Simulation summary

Formula, Symmetry, System, Theory, Remark, Result
a Ge dangling bond (backed by two Ge and one O) with added SH near the interface of HfO2 on Ge(001), -, "0.3 Å into the Ge from interface 2, the lower (001) face of Ge against HfO2", TASK, one site in one model; one charge is only metastable; a lower structure may be missing; the passivant also bonds to other atoms; a nearby site is lower; a lower state of another sort isn't counted; the same calculation in HSE06 missed its lab check, energy of the +2/0 charge transition level above the valence-band maximum of germanium -0.21 eV
monoclinic P21/c HfO₂ with 6.25% cation-site In doping and 1.56% of O sites vacant for charge compensation, -, "clamped to the polar phase's (001) plane at +2% biaxial strain, in its own lowest orientation, one quasi-random Hf30In2O63 cell", HSE06 on r2SCAN+rVV10 geometries, not checked against measurements, ΔE vs. polar Pca21 film -93.0 meV per formula unit
GaAl7N8, Cm, "Ir on Al's site, an ordered alloy, on the 4b site with 4 N neighbours at a mean 1.89 Å", DD-RSH-CAM, -, nearest-neighbor Ir-N distance (charge state -1) 2.13 Å; iridium displacement from the lattice site in the -1 charge state 0.09 Å; nearest-neighbor Ir-N distance (charge state -2) 2.00 Å; iridium displacement from the lattice site in the -2 charge state 0.41 Å; nearest-neighbor Ir-N distance (charge state -3) 2.08 Å; iridium displacement from the lattice site in the -3 charge state 0.57 Å
uncoated θ-TaN(0001) whose outermost layer is Ta, -, "ordered monolayer of the carboxylic acid C7H6O2 (R-COOH → RCOO* + ½ H2, R = phenyl)", BEEF-vdW on rev-vdW-DF2 geometries, "not checked against measurements; the uncoated surface has a lower, rebuilt form; a small difference, which magnifies errors; at one density or more, a carboxylate has bent over, and binds through its carbon too; at one density or more, a ring has leant over, and binds through its carbons", differential reaction energy per molecule from 3.36 to 3.84 molecules/nm² (negative = favorable) -2.4 eV